First-principles data

1. SnTe (space group P3m1): optB88-vdW calculated band gap 0.00 eV [measured: SnTe (phase not stated): band gap 0.3 eV (4.2 K, direct, band order inverted at L)]
2. MgCdZn2SeS3 (space group Cm): HSE formation enthalpy -1.04 eV atom⁻¹